Rb2LiCrH6 [P-3m1] by DFT (PBEsol) => magnetic moment 0.3 μB/atom
Fe3Ir4 [I4/mmm] by SOGGA => magnetic moment 0.9 μB/atom
ScCr5 [C2/m], using the ScMo5 cell parameters by DFT-LDA (remark: doubtful) => magnetic moment 0.2 μB/atom
Ni2Si [P63/mmc], on the lattice of Pd2Si by r2SCAN meta-GGA => magnetic moment 0.0 μB/atom
LiMgFeO3 [Imm2], [001] axis strained uniaxially by +0.75% by r2SCAN meta-GGA => magnetic moment 0.0 μB/atom
VSe2 (vanadium diselenide) [P4_2/mnm] by DFT (PBEsol) => magnetic moment 0.1 μB/atom
ZrVS3Se [Pm], [010] axis strained uniaxially by -1.5% by vdW-DF => magnetic moment 0.2 μB/atom
CrPSiO [Pmc2_1], magnetic configuration: parallel by AM05 => magnetic moment 0.9 μB/atom
Hf2CoAl3 [P63/mmc] by DFT (PBEsol) => magnetic moment 0.2 μB/atom
Mn2AlZn [P4/mmm] by v2-sregTM => magnetic moment 1.2 μB/atom
VFeNi4 [Cmmm], using the VFePd4 cell parameters by DFT-LDA (remark: doubtful) => magnetic moment 0.0 μB/atom
HfVO4 [I-4m2] by PBEsol+SOC => magnetic moment 0.2 μB/atom